DFT results

crystal; space group; case; method; remark; result
TiAl3; I4/mmm; Os on Al's site, the lowest of the inequivalent sites; DFT (r2SCAN); -; "Bader charge of Os -3.84 e; magnetic moment of Os 0 μB; relaxation volume -2.6 Å³; shortest Os-Al distance 2.69 Å; shortest Os-Ti distance 2.78 Å"
Sb at the Mo Σ3 (112) symmetric tilt GB with [1-10] tilt axis (bcc); -; one segregated atom for every 0.73 nm² of boundary; DFT (PBEsol); only its sign in r2SCAN was checked against measurements; Rice-Wang change in the work of separation per solute atom (negative if embrittling) (solute at its most stable site on either fracture surface) -2.81 eV